Crystal, Space group, System, Method, Mean lattice thermal conductivity at 300 K [W/(m K)], Lattice thermal conductivity across the c axis at 300 K [W/(m K)], Lattice thermal conductivity along the c axis at 300 K [W/(m K)], Mean lattice thermal conductivity at 300 K with a single isotope of each element [W/(m K)]
LiBeAs, P4/nmm, +3% biaxial strain in the (100) plane, PET-OMat-S (machine-learned potential), 4.508, 5.805, 1.914, 4.514